Simulation summary

Q: What does r²SCAN+rVV10 give for As16Te3 in R-3m?
A: The rigidity modulus is 25 GPa and the E is 62 GPa.

Q: What does r²SCAN+rVV10 give for tetragonal Hf$_2$TiO$_6$ in P4$_2$/mnm?
A: The rigidity modulus is 111 GPa and the E is 288 GPa.